Calculations on AlOs<sub>3</sub>Si<sub>2</sub> (No. 123) with r2SCAN meta-GGA yield a mean Bader basin volume (Os) of 18.9 Å³, a mean Bader basin volume (Al) of 4.1 Å³ and a mean Bader basin volume (Si) of 8.3 Å³.
Calculations on orthorhombic SiP (Cmc21) with r2SCAN+rVV10 yield a bulk over shear modulus of 1.42, a longitudinal sound speed of 5.41 km/s, a transverse sound speed of 3.26 km/s, a mean sound speed of 3.60 km/s, a Debye temperature of 390 K and a minimum lattice thermal conductivity of 0.88 W/(m K).
With r2SCAN meta-GGA, we obtain for La4Pd12Si (Im-3m) a mean Bader basin volume (La) of 18.8 Å³, a mean Bader basin volume (Pd) of 19.0 Å³ and a mean Bader basin volume (Si) of 11.8 Å³.
Calculations on Y2Ni2In3 (C2/m) with r2SCAN meta-GGA yield an elastic constant (C46) of -6.6 GPa.